Task: estimate the TASK result for an O vacancy near the interface of GeO2 on Ge(001) (0.4 Å into the amorphous GeO2 from interface 1, at a site bonded to 2 Ge) (remark: one site in one model; one charge is only metastable; the same calculation in HSE06 missed its lab check).
Answer: trap energy E_T − E_V for the +1/0 transition, referenced to the Ge valence band -0.66 eV, trap energy E_T − E_V for the 0/-1 transition, referenced to the Ge valence band 1.13 eV and trap energy E_T − E_V for the 0/-2 transition, referenced to the Ge valence band 0.85 eV

Task: estimate the HSE06 on r²SCAN geometries result for a Ga atom (bonded to 5 O; to 4 O without the defect; 2.53 Å from the defect) at an O vacancy with one H 4.1 Å away (charge -1; as H on metal; the missing O was bonded to 2 Ga and 1 Zn; the metals nearest to the vacant site are Zn at 1.3 Å, Ga at 1.4 Å, Ga at 2.5 Å, Ga at 3.3 Å and Ga at 3.7 Å) in non-crystalline Ga-Zn oxide of metal composition Ga:Zn = 2:1 (remark: such values missed their lab check; a learned potential made the glass; metals trap two of the electrons; includes a lasting rearrangement of the glass).
Answer: ⁷¹Ga quadrupole coupling constant (C_Q) 7.1 MHz

Task: estimate the RPBE at r²SCAN's lattice result for the N_O-Y_Zr complex in ordered Hf₀.₅Zr₀.₅O₂ (space group Pc, no. 7) (polar orthorhombic phase, Hf and Zr in alternate (001) planes, charge 0, at a 3-fold site of O, C1 symmetry, local vibrational mode: the only one) (remark: its lab check passed, but had no case like this; may lie within the host's longitudinal optical band).
Answer: harmonic frequency ω 793 cm⁻¹

Q: What does r²SCAN+rVV10 give for the band of the N-H stretch of hydrogen-bonded NH2 bonded to Hf and Si (one mode per cell) at the reacting site before the step N-H* + N-HfCl3* → (N)2HfCl2* + HCl (earlier: HfCl4 binds at N-H and loses Cl as HCl) on β-Si3N4(0001) with 6.0 NH2 and 6.0 NH per nm² (1.5 nm² cell) (remark: such values missed their lab check in r2SCAN+rVV10)?
A: The harmonic frequency ω is 3320 cm⁻¹ and the vibrational wavenumber in the harmonic approximation with hydrogen exchanged for deuterium is 2412 cm⁻¹.

Q: What does r²SCAN+rVV10 give for the band of the bend of OH bonded to Si (mixed with the rock of CH3 bonded to C; rock of CH3 bonded to N; the highest in wavenumber of 3 such; 2 modes per cell) at the reacting site before the step (O)2Hf(NEtMe)2* + H2O → (O)2Hf(NEtMe)(OH)* + HNEtMe (earlier: Hf(NEtMe)4 binds at O-H and loses NEtMe as HNEtMe, then the grafted group loses NEtMe as HNEtMe to another O-H) on amorphous SiO₂ surface with 4.1 OH groups per nm² (computational cell 1.5 nm² in area) (remark: not checked against measurements; one small patch, and a learned potential made the glass)?
A: The per-cell infrared absorption intensity for light polarized normal to the surface is 33 km/mol.

Q: What does r²SCAN+rVV10 give for Zn-Hf co-doped wurtzite AlN with 16.7% Zn and 16.7% Hf on the cation sites ((0001) thin film, in-plane biaxial strain +1%, one Al₃₂Zn₈Hf₈N₄₈ quasirandom supercell, homogeneous ferroelectric switching along the path through the planar h-BN-like configuration)?
A: The saddle-point volume per cation site is 20.76 Å3, the transition-state c/a ratio is 1.402 and the calculated band gap (at the transition state) is 1.20 eV.

Q: What does LAK on r²SCAN geometries give for an O atom (bonded to 2 Ga and 1 Zn at 1.84 to 2.03 Å) in amorphous In-Ga-Zn oxide (In:Ga:Zn = 1:1:2) (defect-free, quenched sample 8) (remark: such values missed their lab check; a learned potential made the glass)?
A: The electric quadrupole coupling constant C_Q of the O-17 nucleus is 3.65 MHz.

Task: estimate the DD-PBE0 on r²SCAN geometries result for Ga interstitial in a-Y₂O₃ (E_F halfway between the valence and conduction band edges) (remark: not checked against measurements; a learned potential made the glass).
Answer: most stable charge state 3 e

Task: estimate the HISS result for a Ge vacancy near the interface of pseudomorphic Si0.5Ge0.5 on Si(001) (7.7 Å into the Si0.5Ge0.5 from interface 1, at a site bonded to 3 Ge + 1 Si) (remark: one site in one model; a nearby site is lower; a lower state of another sort isn't counted; the defect moves or rebonds away from this site; the same calculation in HSE06 missed its lab check).
Answer: (-1/-2) charge transition level above the VBM of Si₀.₅Ge₀.₅ 0.67 eV

Q: What does DD-PBE0 on r²SCAN+rVV10 geometries give for SrZrO₃ (perovskite, 8 f.u.) with Y-for-Zr substitution (×2) and O vacancy (×1) (lowest-energy ordering sampled, stress-free Pm structure) (remark: not checked against measurements)?
A: The calculated band gap is 4.76 eV.

Q: What does PBE0-D3(BJ)//ωB97X-D3(BJ) give for the gas-phase ion-pair formation e⁻ + Ti(OMe)3(OSiMe3) → Ti(OMe)2(OSiMe3)⁺ + OCH3⁻ + e⁻ (remark: not checked against measurements)?
A: The thermochemical threshold E_th(0 K) is 9.06 eV.

Q: What does r²SCAN+rVV10 give for polar orthorhombic (Pca21) Hf0.5Zr0.5O2 with Sn on 6.25% of the cation sites (clamped to the polar phase's (001) plane at +2% biaxial strain, in its own lowest orientation, one quasi-random Hf15Zr15Sn2O64 cell)?
A: The average volume per cation is 34.32 Å3 and the mean biaxial stress (tension positive) is 5.4 GPa.

Task: estimate the LDA result for La-doped polar orthorhombic Hf₀.₂₅Zr₀.₇₅O₂ (Pca2₁) with La on 12.5% of cation sites and charge-compensating vacancies on 3.12% of O sites (unstressed, disorder represented by a single Zr₂₁Hf₇La₄O₆₂ quasirandom cell) (remark: the polar phase is strongly distorted).
Answer: tr(ε^S)/3 (static, relative) 29.6, long-axis (a) static dielectric constant, strain-clamped 24.2, static dielectric constant along b at fixed strain 29.8 and static dielectric constant along the polar c axis at fixed strain 34.8

Task: estimate the r²SCAN+rVV10 result for the reaction Hf(acac)3* + F* + Hacac(g) → Hf(acac)4* + HF(g) at a top Hf atom (originally bonded to 6 F) on HfF4(-111) (1.78 nm² cell) (remark: not checked against measurements; a state may be metastable; crowded by its periodic images).
Answer: ΔE of ligand uptake 0.32 eV

Task: estimate the DD-r²SCAN result for Te on O's site in α-Al2O3 (space group R-3c) (net spin 0 μB at charge +6 and 1 μB at charge +5) (remark: it has rearranged away from the named sites; the same atoms are lower as another defect; an unsure charge correction; such values missed their lab check).
Answer: photon energy of vertical emission on electron capture at charge +6, if radiative 5.43 eV, E_opt (vertical), electron photoionization to the conduction band from charge +5 9.54 eV, classical (Franck-Condon) emission energy for radiative hole capture at charge +5 0.61 eV and vertical photoionisation energy for hole release from charge state +6 4.72 eV

Q: What does r2SCAN give for Cd_N in diniobium nitride (space group P3̄1m, no. 162) (most stable of the symmetry-inequivalent sites) (remark: not checked against measurements)?
A: The solution energy of Cd relative to bulk Cd and N₂ is 9.42 eV.

Task: estimate the B3LYP-D4/C-PCM result for NH₃-promoted aqueous hydrolysis of the Si–H bond in a SiH₂(SiH₃)-H cluster representing silicon (3 added explicit waters, c(etchant) = 1 mol/L, along the associative path) (remark: this method missed its lab check).
Answer: ΔG(lower → upper point) at T = 25 °C using the barrier-determining pair from ωB97M-V 98.4 kJ mol⁻¹

Q: What does LAK on r²SCAN geometries give for an O atom (bonded to 1 In and 2 Ga; 2.40 Å from the defect) at an O vacancy holding one H (charge -1; as H on metal; the missing O was bonded to 1 In and 2 Ga; nearest metals Ga at 1.6 Å, In at 1.7 Å, Ga at 2.2 Å, Ga at 3.3 Å and In at 3.4 Å) in non-crystalline In-Ga oxide of metal composition In:Ga = 1:5 (remark: such values missed their lab check; a learned potential made the glass; metals trap two of the electrons, and in HSE06 such forms are almost never as stable as charge +1; includes a lasting rearrangement of the glass)?
A: The electric quadrupole coupling constant C_Q of the O-17 nucleus is 5.54 MHz.

Q: What does ωB97M-V/SMD//B3LYP-D4 with no outer waters give for the aqueous conversion of [Sn(C2H9N2)(OH)(H2O)3]²⁺ (roughly square pyramidal, singlet, ligand bound by 1 amine N, protonated at amine N) to [Sn(C2H8N2)(H2O)2]²⁺ (seesaw, singlet, ligand bound by 2 amine N) (balanced by liquid water; ligand, in any protonation state: ethylenediamine) (remark: not checked against measurements)?
A: The standard Gibbs free energy change at 25 °C is -21.9 kJ mol⁻¹.

Task: estimate the r2SCAN result for Au impurity in the Σ5 (001) twist GB of bcc Mo (one solute per 0.99 nm² of boundary area) (remark: only its sign was checked against measurements).
Answer: Rice-Wang strengthening energy per solute atom (positive = strengthening, negative = embrittling), solute left at its as-cleaved site -1.27 eV and work of separation with solute minus that without, per area (solute not moved to another surface site after cleavage) -0.20 J/m²

Task: estimate the PBEsol ΔSCF on HSE06 geometries result for a Si atom (bonded to 1 H at 1.48 Å and 4 N at 1.79 to 2.08 Å; bonded to the added H; 1.3 Å into the amorphous Si3N4 from the interface at the N face (000-1) of GaN) at interstitial H (charge -1; 1.0 Å into the amorphous Si3N4 from the interface at the N face (000-1) of GaN) in a stack of Si₃N₄ on polar GaN surfaces (remark: atoms' shifts narrowly missed their lab check; one small model of the interface; the frozen core made Si's shifts 12% too large in test molecules).
Answer: Si 2p chemical shift from the average binding energy in the bulk-like region of the amorphous Si₃N₄ in the absence of the defect -0.40 eV, silicon 2p chemical shift excluding final-state screening, referred to the average photoemission line inside the amorphous Si₃N₄ film without the defect -0.20 eV and core-hole relaxation contribution to the Si 2p chemical shift vs. the defect-free a-Si₃N₄ interior average -0.20 eV

Task: estimate the ωB97M-V//ωB97X-D3(BJ) result for the gas-phase oxidative addition Rh(hfac)(CO)₂ + H₂ → RhH₂(hfac)(CO)₂ (hfac: hexafluoroacetylacetonate) (remark: this method missed its lab check on transition metals' reaction enthalpies).
Answer: ΔH of reaction at 298 K 24.7 kJ mol⁻¹, reaction Gibbs free energy (T = 100 °C, p = 1 bar) 67.9 kJ mol⁻¹, reaction Gibbs free energy (T = 200 °C, p = 1 bar) 80.1 kJ mol⁻¹, reaction Gibbs free energy (T = 300 °C, p = 1 bar) 92.4 kJ mol⁻¹ and reaction Gibbs free energy (T = 400 °C, p = 1 bar) 104.8 kJ mol⁻¹

Q: What does r2SCAN give for a freestanding 1.19-nm-thick (101̄0)-oriented thin film of rhenium (space group P6₃/mmc, no. 194) (10 atomic layers, Re termination top and bottom, bulk-truncated d_12 = 0.80 Å)?
A: The optimized spacing between layers 1 and 2, counted from the top surface is 0.667 Å, the optimized spacing between layers 2 and 3, counted from the top surface is 1.587 Å and the optimized spacing between layers 3 and 4, counted from the top surface is 0.780 Å.

Q: What does r²SCAN molecular dynamics give for the recoil ejection of H3O from the surface of bare m-HfO₂(1̄11) surface with HBr added (10.7 per nm²) (6.125 eV recoil of H₃O as a whole along the outward surface normal, no covalent bonds to the surface, O 1.57 Å below the highest atom, 1.31 nm² cell, 0 K, single trajectory)?
A: The maximum magnitude of the restoring force acting on the outgoing H₃O is 1.06 eV/Å, the outward normal displacement Δz of H₃O at the force maximum is 0.88 Å, the H₃O exit angle relative to the normal as it clears the surface is 4 deg, the lateral center-of-mass kinetic energy of H₃O upon detachment from the surface is 0.01 eV, the internal kinetic energy of H₃O at the moment of escape is 0.07 eV and the kinetic energy of the substrate when the H₃O group clears the surface is 0.18 eV.